DFT results

Within r2SCAN on r2SCAN+rVV10 geometries, a C atom (bonded to 3 H and C) of intact adsorbed EtOH on Si$_{0.5}$Ge$_{0.5}$(100)-p(2×2) (clean, asymmetric-dimer model) (at a coverage of 0.82/nm²) (remark: one random arrangement of the alloy) is found to have a Bader atomic charge q(C) in the electronic ground state of -0.01 e, a Q$_{Bader}$ of C (final state, incl. core-hole charge) of -1.13 e and an adsorbate Bader electron gain in the core-hole state (overstates charge transfer) of 0.16.
the transition state for the gas-phase protolysis reaction InH(CH$_{3}$)$_{2}$ + H$_{2}$ → InH$_{2}$(CH$_{3}$) + CH$_{4}$ (on the singlet surface) was studied in ωB97X-D3(BJ), where its magnitude of the imaginary wavenumber equals 1576 cm⁻¹, its r_In–H (extra reactant–reactant bond) equals 1.88 Å, its Mayer bond index of the additional In–H bond joining the two reactants equals 0.20 and its Hirshfeld charge of the first reactant fragment equals 0.06 e.